Computed values

With DD-RSH-CAM, we obtain for silicon at the germanium position (Si_Ge) in rutile germanium dioxide [P42/mnm] a d_min(Si–O), q = +2 of 1.68 Å, a displacement of Si from the lattice site in charge state +2 of 0.27 Å, a d_min(Si–O), q = +1 of 1.73 Å, a displacement of Si from the lattice site in charge state +1 of 0.18 Å, a d_min(Si–O), q = 0 of 1.79 Å and a displacement of Si from the lattice site in charge state 0 of 0.00 Å.